Calculated properties

[DFT (r2SCAN)] Zn₂Ir₂Ba (I4/mmm, No. 139): magnitude of the Ir quadrupole coupling constant = 169 MHz, highest Ir NQR frequency = 84.7 MHz
[r2SCAN + SOC] IrMnP (Pnma, No. 62): MAE/V = 0.81 MJ/m³, magnetocrystalline anisotropy energy = 0.21 meV per magnetic atom, anisotropy field Ba = 2.0 T, magnetic hardness parameter κ = 1.00, upper limit of the energy product = 201 kJ/m³
[GW (G₀W₀@r2SCAN)] chalcopyrite CuGaSe2 (I-42d): calculated minimum direct band gap = 1.34 eV, calculated E_gap with SO coupling = 1.31 eV, calculated smallest direct gap including spin–orbit coupling (SOC) = 1.31 eV; vs experiment: band gap 1.64 eV, band gap 1.68 eV (chalcopyrite, 300 K)
[HSE06 + SOC] AlScCaSiO₆ (C2, No. 5), electron carriers: thermoelectric power (TEP) at 300 K with doping of 1e+18 per cubic centimetre = -716 uV/K, thermoelectric power (TEP) at 300 K with doping of 1e+19 per cubic centimetre = -518 uV/K, thermoelectric power (TEP) at 300 K with doping of 1e+20 per cubic centimetre = -320 uV/K, thermoelectric power (TEP) at 300 K with doping of 1e+21 per cubic centimetre = -131 uV/K
[r2SCAN + SOC] tetragonal chromium monoboride: m_orb(Cr) for M ∥ [−0.90 −0.90 1] = -0.003 μ_B
[r2SCAN+rVV10] Cs2HgI (Cmcm): mercury electric field gradient (Vzz) = -14.2 ×10²¹ V/m², EFG asymmetry (Hg) = 0.86, magnitude of the Hg quadrupole coupling constant = 133 MHz, highest Hg NQR frequency = 74.4 MHz
[hybrid DFT (HSE06)] CdSiAs0.5P1.5 (I-42d), random alloy: calculated bowing constant of the band gap = 0.32 eV
[DFT (r2SCAN)] ZnCeSi (P6̄m2, No. 187): Ce 5d electron count per atom (filled states) = 2.4, centre of gravity of the occupied Ce 5d states with respect to the Fermi energy = -1.99 eV, Ce 4f electron count per atom (filled states) = 1.1, centre of gravity of the occupied Ce 4f states with respect to the Fermi energy = -0.34 eV, Zn 3d electron count per atom (filled states) = 9.9, centre of gravity of the occupied Zn 3d states with respect to the Fermi energy = -7.51 eV
[DFT (r2SCAN)] Ir₂RhMg₅ (Pbam, No. 55): iridium electric field gradient (Vzz) = 10.4 ×10²¹ V/m², EFG asymmetry (Ir) = 0.73, magnitude of the Ir quadrupole coupling constant = 206 MHz, highest Ir NQR frequency = 112 MHz
[r2SCAN+rVV10] NpCsCl₆ (P1̄, No. 2): Np magnetic moment = 2.15 μ_B
[r2SCAN shifted to the HSE06 gap + SOC] AuN₂Te (P1̄, No. 2): direct absorption coefficient at 589 nm = 22 per μm
[hybrid DFT (HSE06)] TaSnYb₂O₆ (C2/m, No. 12): calculated band gap Eg = 0.25 eV
[DFT (r2SCAN)] CaHfPt2 (P4/mmm): magnitude of the Hf quadrupole coupling constant = 757 MHz, highest Hf NQR frequency = 162 MHz, platinum electric field gradient (Vzz) = -9.43 ×10²¹ V/m², EFG asymmetry (Pt) = 0.00
[DFT (r2SCAN)] OsGa2 (Fddd): osmium electric field gradient (Vzz) = -10.5 ×10²¹ V/m², EFG asymmetry (Os) = 0.01, magnitude of the Os quadrupole coupling constant = 217 MHz, highest Os NQR frequency = 109 MHz
[r2SCAN + SOC] Hf2FeIr2CuGa2 (P-4m2): local orbital moment on Fe for spin quantisation along the c axis = 0.076 μ_B
[r2SCAN+rVV10] Y6RuSb2 (P-62m): EFG asymmetry (Ru) = 0.06, antimony electric field gradient (Vzz) = -2.56 ×10²¹ V/m², EFG asymmetry (Sb) = 0.24